First-principles data

Within r2SCAN, orthorhombic NiPd3Cu2 intermetallic (Cmmm) is found to have a mean Bader charge (Ni) of 0.39 e, a mean Bader charge (Pd) of -0.29 e and a mean Bader charge (Cu) of 0.24 e.
Within r2SCAN, LuNpON (Pmma) is found to have a mean Bader charge (Lu) of 1.92 e, a mean Bader charge (Np) of 1.43 e, a mean Bader charge (O) of -1.46 e and a mean Bader charge (N) of -1.88 e.
Within r²SCAN+rVV10, monoclinic iron palladium selenide (FePd2Se6) (C2/m) is found to have a mean Bader charge (Fe) of 0.90 e, a mean Bader charge (Pd) of 0.31 e and a mean Bader charge (Se) of -0.25 e.
Within r²SCAN+rVV10, triclinic C16H14Cl2N4OZn (P-1) is found to have a mean Bader charge (H) of 0.09 e.